Formula, Symmetry, Theory, Reflectance at 450 nm [%], Reflectance at 550 nm [%], Reflectance at 633 nm [%], Reflectance at 650 nm [%]
Mg4Ga2Sn3, "P-1, triclinic", r2SCAN, 72, 70, 69, 69
Ba2CaMg9, "R-3m, rhombohedral", r2SCAN, 66, 66, 67, 67
VPdPt2, I4/mmm, r2SCAN, 67, 63, 63, 63
MgPt5Bi, P4/mmm, r2SCAN, 66, 67, 66, 66
Ca2Rh4GaGe3, "P-4m2, tetragonal", r2SCAN, 52, 55, 63, 64
LaTiIr2Ga, "I-4m2, tetragonal", r2SCAN, 52, 53, 46, 44
Ni2AgIn2, P4/mbm, r2SCAN, 49, 55, 54, 54
AgHf4Te8, "F-43m, cubic", r²SCAN+rVV10, 32, 36, 43, 42